DFT results

## D03-ordered triiron aluminide
DFT-LDA results
magnetic moment: 1.43 μB per atom
expt.: saturation moment per atom = 1.3 μB

## TiRhCl6 in C2
DFT-LDA results
magnetic moment: 0.12 μB per atom

## CrFeTe2 in Imm2, (010) surface, t_film = 17.1 Å
DFT (PBE) results
magnetic moment: 1.62 μB per atom

## Ce2NAs, (11-20)-oriented slab, ca. 8 Å thick, in the ordered crystal's own setting, outermost Ce sites occupied by Y
r2SCAN meta-GGA results
magnetic moment: 0.23 μB per atom

## Cr2F3Cl3 in R3, free-standing 2D crystal, 1L nanosheet
LDA+U results
magnetic moment: 0.75 μB per atom

## IrNi2Au in Pmmm, (110) surface, t_film = 6.5 Å
DFT (PBE) results
remark: doubtful
magnetic moment: 0.39 μB per atom

## FeCoB in Fmmm, (110) surface, t_film = 7.1 Å
LDA (VWN) results
magnetic moment: 0.97 μB per atom

## Mn2PAsS6 in Cm
rev-vdW-DF2 results
magnetic moment: 0.79 μB per atom